Q: What does HSE06 hybrid DFT give for Os on the Zr site in m-ZrO<sub>2</sub> (defect charge +3, electron spin 1/2, point symmetry ~C1)?
A: The N↑ − N↓ summed over all O atoms is 0.33 electrons, the N↑ − N↓ summed over all Os atoms is 0.66 electrons and the N↑ − N↓ summed over all Zr atoms is 0.01 electrons.

Task: estimate the DD-PBE0 on HSE06 geometries result for Ru on the Ti site in antiferrodistortive SrTiO<sub>3</sub> (+2 charge state, S = 1, near-C1 symmetry) (remark: some of the distortion may be the host's own).
Answer: N↑ − N↓ summed over all O atoms 0.72 electrons, N↑ − N↓ summed over all Ru atoms 1.26 electrons, N↑ − N↓ summed over all Sr atoms 0.01 electrons and N↑ − N↓ summed over all Ti atoms 0.01 electrons